Simulation summary

the reaction IrCl(CO)3(g) + 1/4 N2H4(g) → Ir(s) + 3 CO(g) + 1/4 N2(g) + HCl(g) was studied in optB88-vdW//rev-vdW-DF2 (remark: this method missed its lab check, putting depositions too far uphill), where its reaction energy (electronic) equals 1.89 eV, its Gibbs reaction energy at 200 °C, all gases at 1 bar each equals -0.31 eV, its Gibbs reaction energy at 300 °C, all gases at 1 bar each equals -0.71 eV and its Gibbs reaction energy at 400 °C, all gases at 1 bar each equals -1.10 eV. Within r²SCAN on r²SCAN+rVV10 geometries, an O atom (in C2H7InNO; bonded to H and In; accepting an H bond from O, donating an H bond to O) of the adsorbed product of the step O-In(NMe2)2* + H2O → O-In(NMe2)(OH)* + HNMe2 (earlier: In(NMe2)3 monomer binds at O-H and loses NMe2 as HNMe2) on amorphous InGaZnO4 with 6.9 OH per nm² (coverage 0.86 per nm²) (remark: one small patch, and a learned potential made the glass; the surface is metastable, as it has a lower form; the product may have lower forms) is found to have a ground-state Bader charge of O of -1.26 e, a net Bader charge of the core-ionized oxygen atom, core-hole charge included of -0.78 e and an increase in the adsorbate's Bader electron population with the core hole (an overestimate of the charge transfer) of 0.28. Within transition-state theory on ωB97M-V//r²SCAN+rVV10, tricarbonyl(trimethylenemethane)ruthenium adsorbed on a full inhibitor layer of acetic acid (bound by AcOH + OH* → C2H3O2* + H2O; 4.5 per nm²) on monoclinic ZrO₂(1̄11), hydroxylated (4.5 bridging OH per nm²) (lateral cell area: 1.33 nm²) (remark: not checked against measurements; with estimated vibrations) is found to have an Arrhenius desorption activation energy of the intact molecule at 250 °C of 0.78 eV, a log10 of the molecular desorption rate constant in s⁻¹ at 150 °C of 8.5, a log10 of the molecular desorption rate constant in s⁻¹ at 250 °C of 10.3 and a log10 of the molecular desorption rate constant in s⁻¹ at 350 °C of 11.5. Within B2GP-PLYP-D3(BJ)//ωB97X-D3(BJ), the gas-phase dissociative ionization e⁻ + SiH3(vinyl) → SiH3 + C2H3⁺ + 2 e⁻ (remark: not checked against measurements) is found to have a thermochemical onset at 0 K of 12.63 eV. Within PBEsol ΔSCF on r²SCAN+rVV10 geometries, a surface Si atom (bonded to 4 O, and to N of the adsorbate; 1.4 Å below the adsorbate-free surface's top heavy atom) beside intact adsorbed SiH3(NiPr2) on dehydrated a-SiO₂ (strained, exposed Si sites, 1.4 free OH nm⁻²) (coverage 0.69 × 10¹⁴ cm⁻²) (remark: its lab check passed, but had no case like this; one small patch, and a learned potential made the glass; the surface is metastable, as it has a lower form; at best metastable, as a reacted form is lower) is found to have a Si 2p3/2 binding energy (referenced to the vacuum level of the adsorbate-free surface, calibrated to one measured line) of 108.79 eV and a Si 2p3/2 CLS relative to the substrate component of 0.22 eV. Within r²SCAN+rVV10, the reaction O-H* + RuCpEt(CO)2 → O-RuEt(CO)2* + CpH (RuCpEt(CO)2 = dicarbonyl(cyclopentadienyl)(ethyl)ruthenium) on β-Si₃N₄(0001) with 6.0 OH/nm² and 6.0 NH/nm² (lateral cell area: 1.50 nm²) (remark: this method missed its lab check on barriers; the slab has a lower form) is found to have a barrier height measured from the adsorbed state of 1.64 eV and an apparent barrier (transition state vs. separated reactants) of 0.90 eV. interstitial O in a non-crystalline In-Ga-Zn mixed oxide (In:Ga:Zn = 10:1:1 by moles of metal) (at a site where it rests at charge 0 as a peroxide ion, with O bonded to In at 2.24 Å, Ga at 2.26 Å, In at 2.27 Å, and O bonded to In at 2.14 Å, In at 2.29 Å) was studied in DD-PBE0 (remark: a learned potential made the glass; not checked against measurements, and a related check on crystals missed; a single hole may be bound too weakly; one site in one model), where its transition level ε(0/-) measured down from the CBM equals 0.44 eV, its transition level ε(-/2-) measured down from the CBM equals 1.12 eV, its transition level ε(0/-) measured from the VBM equals 2.27 eV and its transition level ε(-/2-) measured from the VBM equals 1.60 eV. gaseous MoBr4 (name: molybdenum tetrabromide) was studied in CCSD(T)//ωB97X-D3(BJ) (remark: not checked against measurements), where its vertical ionisation energy (VIE) equals 8.39 eV, its adiabatic ionization energy (AIE) equals 8.39 eV, its EA_vert equals 2.19 eV, its electron affinity E(optimized neutral) − E(optimized anion) equals 2.91 eV and its vertical detachment energy of the anion equals 3.40 eV. Within B2GP-PLYP-D3(BJ)//ωB97X-D3(BJ), the gas-phase dissociative ionization e⁻ + SnH2(NMe2) → SnH(NMe2) + H⁺ + 2 e⁻ (remark: not checked against measurements) is found to have a thermochemical onset at 0 K of 14.92 eV. Within CCSD(T)//ωB97X-D3(BJ), the gas-phase ligand exchange TaBr5 + SiH2Cl2 → TaBr4Cl + SiH2BrCl (remark: not checked against measurements) is found to have a molar reaction enthalpy Δ_rH at T = 298 K of 4.1 kJ mol⁻¹. indium antimonide (F4̄3m) (under uniaxial tension along [110], all other stress components relaxed) was studied in r2SCAN, where its d(In–Sb) of the most stretched bond at tensile strain ε = 12.5% equals 2.962 angstrom, its d(In–Sb) of the most stretched bond at tensile strain ε = 15% equals 2.990 angstrom, its d(In–Sb) of the most stretched bond at tensile strain ε = 17.5% equals 3.019 angstrom, its d(In–Sb) of the most stretched bond at tensile strain ε = 20% equals 3.047 angstrom, its d(In–Sb) of the most stretched bond at tensile strain ε = 22.5% equals 3.066 angstrom and its d(In–Sb) of the most stretched bond at tensile strain ε = 23.8% equals 3.075 angstrom. The band of the bend of OH bonded to Hf (one mode per cell) at the reacting site before the step OH* + CF3COOH → O2CCF3* + H2O on hydroxylated monoclinic HfO2(-111), with 2.3 terminal OH and 2.3 bridging OH per nm² (1.3 nm² cell) was studied in r²SCAN+rVV10 (remark: such values missed their lab check in r2SCAN+rVV10), where its harmonic frequency equals 689 cm-1. The reaction [C8H17S]* + MoCl5 → Cl* + [C8H17S]MoCl4* at a full inhibitor layer of 1-octanethiol (bound by OctSH → C8H17S* + ½ H2; 5.9 per nm²), less one molecule per cell, on clean (110) facet of Mo (supercell area 1.54 nm², p_gas = 10 Pa) was studied in transition-state theory on rev-vdW-DF2//r²SCAN+rVV10 (remark: not checked against measurements; each molecule is taken to wait as the bound ion; from a constrained structure, not a true saddle; the adsorbed precursor is ionized, so this holds only at about one per cell; the rate leaves out the wait in a deeper state, so may be far too fast; the reference layer relaxed to a lower form; the top may be a constrained point on the way into the layer; with estimated vibrations), where its E_a(from adsorbed state, 400 °C) in the Arrhenius rate law equals 1.24 eV and its log10(k/s⁻¹) from the adsorbed state at 400 °C equals 2.9. gaseous PtH(CH3)3(cod) (cod: 1,5-cyclooctadiene) was studied in ωB97X-D3(BJ), where its μ_tot equals 3.69 D. polar orthorhombic (Pca21) ZrO₂ with Y on 9.38% of the cation sites and V on 9.38% of the cation sites (fully relaxed, single Zr₂₆Y₃V₃O₆₄ SQS) was studied in HSE06 (remark: not checked against measurements; the polar phase is strongly distorted), where its calculated bandgap energy (counting any defect levels) equals 3.79 eV. water-induced Hf–O bond scission in aqueous Hf(OH)₂F-OHf(OH)₃ (a molecular model of HfO₂) (neat H₂O, hydrolytic route, 3 added explicit H₂O) was studied in ωB97M-V/SMD//B3LYP-D4 (remark: this method missed its lab check; the change with temperature is unreliable; the metal has fewer neighbors than in many solids, so may react far more easily than its film; the metal may hold too few waters; ωB97M-V's barriers on metals are below measured ones; forms with a further bridge, which can be much lower, were left out), where its Gibbs free energy barrier at 80 °C (largest rise from the reactants or any preceding minimum) equals 60.9 kJ mol⁻¹, its log10 of the pseudo-first-order Eyring rate constant per bond in s⁻¹ at 80 °C in pure water equals 3.9, its Gibbs free energy barrier at 160 °C (largest rise from the reactants or any preceding minimum) equals 63.3 kJ mol⁻¹ and its log10 of the pseudo-first-order Eyring rate constant per bond in s⁻¹ at 160 °C in pure water equals 5.3. Within ωB97X-D3(BJ), gaseous WOCl4(NHMe2) (name: tetrachloro(dimethylamine)oxotungsten) is found to have a W Hirshfeld charge of 0.64 e, an O Hirshfeld charge of -0.23 e, a lowest Cl Hirshfeld atomic charge of -0.15 e, a most positive chlorine Hirshfeld atomic charge of -0.13 e and a Hirshfeld charge on the dimethylamine ligand of 0.16 e. Within B2GP-PLYP-D3(BJ)//ωB97X-D3(BJ), gaseous RuCl2Br2⁺ (doublet, cation of: dibromodichlororuthenium) is found to have an electronic energy difference E(quartet) − E(doublet) of 0.40 eV. The reaction Ru(C6H6)(chd) → Ru(C6H6)* + chd (Ru(C6H6)(chd) = (benzene)(1,3-cyclohexadiene)ruthenium) on amorphous MoO₃ surface bearing 4.1 OH groups per square nanometer, a model of the native oxide on Mo metal (supercell area 1.46 nm², p_gas = 10 Pa) was studied in transition-state theory on optB88-vdW//r²SCAN+rVV10 (remark: r2SCAN+rVV10 missed its lab check on sticking probabilities; a lower path may exist; an upper limit; from a constrained structure, not a true saddle; one patch of a glass that a learned potential made; with estimated vibrations), where its common logarithm of the net per-site reaction rate in s⁻¹ at 150 °C, competition from other reactions ignored equals -6.5, its common logarithm of the net per-site reaction rate in s⁻¹ at 250 °C, competition from other reactions ignored equals -2.9, its common logarithm of the net per-site reaction rate in s⁻¹ at 350 °C, competition from other reactions ignored equals -0.7 and its common logarithm of the net per-site reaction rate in s⁻¹ at 450 °C, competition from other reactions ignored equals -0.6. Cu replacing Ti in anatase titanium dioxide (charge +2, spin 5/2, about Cs symmetry, nucleus: Ti with 6 O at 1.83 to 2.32 Å, 3.33 Å from the atom with the most spin) was studied in HSE06 (remark: hardly checked against measurements for such a metal; a lower, rearranged state exists), where its ⁴⁷Ti Fermi contact term a_iso equals 1.34 MHz and its dipolar hyperfine constant T for ⁴⁷Ti (A∥ = a_iso + 2T) equals 0.06 MHz. the dissociation of adsorbed C₂H₂ into adsorbed CHC and H on Mo/N-terminated β-Mo₂N(001) was studied in harmonic transition-state theory on optB88-vdW//rev-vdW-DF2 (remark: the same calculation in rev-vdW-DF2 missed its lab check on barriers), where its log10(k_f/s⁻¹) at 200 °C equals 9.6, its log10(k_f/s⁻¹) at 300 °C equals 10.2, its log10(k_f/s⁻¹) at 400 °C equals 10.6, its 300 °C reverse rate constant per site at unit coverages, log10(k/s⁻¹) equals 8.3 and its base-10 logarithm of the reactive sticking coefficient at 300 °C equals 0.0. Mo₆SbS₈ (R3̄) (geometry optimized at the r²SCAN level) was studied in PBEsol, where its Sharvin conductance per unit area through the (0001) plane equals 0.238 ×10¹⁵ S/m², its Sharvin conductance per unit area through the (101̄0) plane equals 0.133 ×10¹⁵ S/m², its Sharvin conductance per unit area through the (112̄0) plane equals 0.131 ×10¹⁵ S/m² and its Sharvin conductance per unit area through the (101̄1) plane equals 0.173 ×10¹⁵ S/m². An O atom (bonded to 4 In; 3.07 Å from the defect) at interstitial H (charge +1; as a hydroxyl; nearest metals In at 2.6 Å, In at 2.6 Å, In at 2.6 Å, In at 3.1 Å and In at 3.5 Å) in amorphous In₂O₃ was studied in HSE06 on r²SCAN geometries (remark: such values missed their lab check; a learned potential made the glass), where its ¹⁷O quadrupole coupling constant (C_Q) equals -2.42 MHz. Within transition-state theory on optB88-vdW//r²SCAN+rVV10, tetrakis(dimethylamido)hafnium adsorbed on a full inhibitor layer of trimethoxy(phenyl)silane (bound by SiPh(OMe)3 → SiC9H13O3* + ½ H2; 1.3 per nm²) on clean (110) facet of W (supercell area 1.48 nm², p_gas = 10 Pa) (remark: not checked against measurements; with estimated vibrations) is found to have a log10(equilibrium coverage) of the molecularly adsorbed species at 250 °C, as a fraction of sites and with reactions neglected of -3.6. Within r²SCAN with HSE06 band edges, an interstitial Na atom in zircon (ZrSiO₄) (under the most favourable growth conditions for the dopant, Δμ_Na = -0.78 eV relative to the elemental phase) (remark: a lower state may be missing; the defect may not keep this charge in a larger cell; not checked against measurements) is found to have an E_form at the VBM (q = -1) of 10.58 eV. Interstitial Ga in wurtzite GaN (P63mc) (net spin 1 μB at charge +2 and 0 μB at charge +1) was studied in HSE06, where its configuration coordinate displacement ΔQ for the +2/+1 transition equals 6.61 amu^½ Å and its largest single-atom relaxation between charge states +2 and +1 equals 0.70 angstrom. Within PBE0-D3(BJ)//ωB97X-D3(BJ), the gas-phase dissociative ionization e⁻ + Si(nBu)F2 → SiF2⁺ + nBu + 2 e⁻ (remark: not checked against measurements) is found to have a thermochemical onset at 0 K of 12.40 eV. Within LAK, B2 ZrOs (geometry optimized at the r²SCAN level) is found to have a Sharvin conductance per unit area through the (001) plane of 0.326 ×10¹⁵ S/m², a Sharvin conductance per unit area through the (110) plane of 0.334 ×10¹⁵ S/m² and a Sharvin conductance per unit area through the (111) plane of 0.339 ×10¹⁵ S/m². solid W(C5Me5)(C4H6)(NO) (C4H6 has SMILES C=CC=C) (hypothetical molecular crystal isostructural with its molybdenum counterpart, space group P21/c, 4 formula units per primitive cell) was studied in rev-vdW-DF2 (remark: this method missed its lab check on differences between like compounds; this functional's sublimation energies depend on the pseudopotentials), where its electronic sublimation energy (no vibrational corrections) equals 117.9 kJ mol⁻¹, its sublimation enthalpy at 298 K from the static energy with a −2RT correction equals 112.9 kJ mol⁻¹, its static sublimation energy without molecular relaxation equals 122.7 kJ mol⁻¹ and its conformational energy change from the in-crystal to the relaxed gas-phase geometry equals -4.9 kJ mol⁻¹. Within r²SCAN+rVV10, B2H6 adsorbed on bare C54-TiSi2(001) (coverage 0.64 per nm², intact) (remark: the thin slab distorts; the surface is metastable, as it has a lower form; at best metastable, as a reacted form is lower in r2SCAN+rVV10) is found to have a net Bader charge of the adsorbate of -0.19 e and a ΔΦ of -0.09 eV. An interstitial Mg atom in silicon carbodiimide nitride (Aea2) was studied in r²SCAN with HSE06 band edges (remark: a lower state may be missing; the carriers may be the host's own; the host's gap may be too narrow), where its transition level ε(2+/+) measured from the VBM equals 3.03 eV and its transition level ε(2+/+) measured down from the CBM equals 2.74 eV. Within r2SCAN, an In atom (bonded to 5 O at 2.06 to 2.24 Å) in a-InGaZnO (In:Ga:Zn = 2:1:1) (quenched, defect-free, sample ID 5) (remark: such values missed their lab check, which had only other elements; a learned potential made the glass) is found to have a ¹¹⁵In C_Q of 248 MHz and an asymmetry parameter η of the electric field gradient tensor of 0.65.